Computed values

rev-vdW-DF2 gives RbGeSbBr6(11-20) (space group P312, no. 149) (t_film = 10.8 Å) an electron affinity (EA) of 4.2 eV.
PBEsol+SOC gives a neutral Al-on-Zr antisite in ZrGaAl2 (space group I4/mmm) (36-atom cell, from the pure elements) a defect formation enthalpy ΔHf of 2.9 eV.
DFT-PBEsol predicts that a neutral Ru monovacancy (site 2 of 2) in PdRu3Zr2Si3 (space group Amm2, no. 38) (36-atom host supercell, chemical potentials taken from the elemental phases) has a defect formation enthalpy ΔHf of 1.6 eV.
DFT-HSE06 gives PbSnIn2Pt4Ba4Ge8 (space group I4mm, no. 107) a computed band gap of 0.0 eV.